Computed values

surface reaction AlH3F* + ZrF3* → ZrHF3* + AlH2F* on Al-terminated D0_23-ZrAl3(110) by optB88-vdW//rev-vdW-DF2 (remark: this method puts whole depositions too far uphill) => surface reaction energy ΔE, each adsorbate in its own cell -0.84 eV
cubic Y2O3 (Ia-3), Ge-for-Y substitution neighboring a Zr-for-Y substitution, in its lowest form at each charge by DD-r²SCAN (remark: the supercell may bias an open shell's anisotropy; not checked against measurements) => lowest principal value of the defect elastic dipole, q = -1, Fermi energy at the valence-band maximum (expansion positive) -5.7 eV, median eigenvalue of Pij for q = -1 and EF = Ev (positive = lattice expansion) 3.3 eV, elastic dipole tensor, max. principal value (q = -1, EF at VBM, > 0 for expansion) 5.2 eV
GB diffusion of Cl in fcc Cu, Σ9 (114)[1-10] symmetric tilt boundary by r²SCAN (remark: this method missed its lab check; may depend on the cell's width) => activation energy for migration of the Cl interstitial or interstitialcy along [22-1] 1.72 eV
amorphous InGaZnO_x (In/Ga/Zn molar ratio 2/3/1), In atom (bonded to 6 O at 2.17 to 2.28 Å), defect-free, quenched sample 8 by r²SCAN with semicore states (remark: such values missed their lab check, which had only other elements; a learned potential made the glass; the sign means little, as η is near 1) => ¹¹⁵In NMR quadrupolar coupling parameter C_Q 97 MHz